Calculated properties

Crystal, Case, Functional, Remark, Result
"H2O on C(111):H (diamond, one H per topmost C)", "molecular adsorption, coverage 1.14 nm⁻²", rev-vdW-DF2//r²SCAN+rVV10, not checked against measurements, "adsorption energy, defined as E(adsorbate/surface) − E(surface) − E(free adsorbate) -0.10 eV"
sapphire (Al2O3), "hydrogen at an interstitial site paired with aluminum-site carbon, charge +1, spin 1/2, about C1 symmetry, nucleus: Al with 6 O at 1.82 to 2.22 Å, 3.23 Å from the atom with the most spin", DD-PBE0 on HSE06 geometries, this charge is never the stable one; the isotropic part lacks core polarization, ²⁷Al Fermi contact coupling A_iso 11.3 MHz; ²⁷Al anisotropic hyperfine constant b (A∥ = a + 2b) 1.23 MHz
the reaction CH3CO* → CH3C* + O* on Ru(10-11), -, harmonic transition-state theory on RPBE//rev-vdW-DF2, -, "lg(k_fwd/s⁻¹) at 200 °C 7.3; lg(k_fwd/s⁻¹) at 300 °C 8.3; lg(k_fwd/s⁻¹) at 400 °C 9.0; log10 k_b (s⁻¹ per site, unit coverages) at 300 °C -2.5"
"Y,Ce-codoped polar orthorhombic (Pca2_1) Hf0.5Zr0.5O2 with Y on 12.5% and Ce on 6.25% of the cation sites and compensating vacancies on 3.12% of the O sites", "zero pressure, one Hf13Zr13Y4Ce2O62 SQS", r²SCAN, not checked against measurements; the polar phase is strongly distorted; a more distorted form of the stress-free polar phase is lower, K_VRH 204 GPa; polycrystalline shear modulus in the Hill approximation 87 GPa
amorphous In-Ga-Zn oxide (In:Ga:Zn = 4:1:1), "O atom (bonded to 4 In; 2.80 Å from the defect) at an O vacancy holding two H (charge +2; as one H on metal and a hydroxyl; the missing O was bonded to 4 In; nearest metals In at 2.1 Å, In at 2.2 Å, In at 2.3 Å, In at 2.7 Å and In at 3.6 Å)", r²SCAN, "not checked against measurements; a learned potential made the glass; includes a lasting rearrangement of the glass; without the cell's charged background, about 0.2 eV higher per unit of positive charge; with the core hole its sign may differ", initial-state ΔBE(O 1s) vs. the O mean in the defect-free film -0.32 eV; initial-state ΔBE(O 1s) vs. the same atom without the defect 0.15 eV
the reaction Ir(CH2CHCHCH2)Cp(g) + 3 CH3OH(g) → Ir(s) + 9/2 C2H2(g) + 3 CO(g) + 7 H2(g), -, rev-vdW-DF2, "this method missed its lab check, putting depositions too far uphill", "electronic energy change of the reaction, ΔE 13.60 eV; reaction Gibbs energy at 200 °C with all gaseous species at partial pressures of 1 bar 4.67 eV; reaction Gibbs energy at 300 °C with all gaseous species at partial pressures of 1 bar 3.21 eV; reaction Gibbs energy at 400 °C with all gaseous species at partial pressures of 1 bar 1.72 eV"
gas-phase reaction Si3H8 → SiH3SiHSiH3 + H, -, a collision-limit estimate on CCSD(T)//PBE0-D3(BJ) with Lindemann falloff, not checked against measurements, "log10 of an upper bound on the rate constant in s⁻¹ at 300 °C, in 100 Pa of N2 -15.8"
"one B atom in Rh(111) (substitutional site, top surface layer)", B shifts off the site during geometry optimization, rev-vdW-DF2, -, vertical offset of B above the highest atoms of the clean substrate -0.58 angstrom; B off-centering distance 1.16 angstrom; shortest B–Rh distance 2.06 angstrom; partial charge on B from Bader analysis 0.26 e; max. host atom displacement 0.09 angstrom